First-principles data

According to DFT (LDA), a 2D SnSiSeTe sheet with the SnS prototype structure, Si and Se on the upper face and Sn and Te on the lower face (undistorted form, cell fixed to the polar phase) (remark: not checked against measurements; the gap closes away from the polar form, so it's sensitive to the k-mesh) has a total-energy difference E − E(polar) of 308.45 meV per 4-atom cell.